{"compound": "reaction Co(iPr-amd)2* → Co(CH3CH(CH3)NC(CH3)NC(CH3)CH3)(iPr-amd)* + H* on Co/Si-terminated CoSi(100) precovered with 1.9 N(CH3)2 per nm²", "system": "1.56 nm² cell, iPr-amd: N,N'-diisopropylacetamidinate", "method": "harmonic transition-state theory on RPBE//rev-vdW-DF2", "remark": "the barrier may be far too high, as the path may not begin at the reactant's lowest pose; may be too fast, as any rise to the separated fragments isn't counted; may be bound too weakly, as this method favours another spin", "log10 of the reaction probability per collision from the gas (300 °C, if the layer doesn't block it)": -53.8}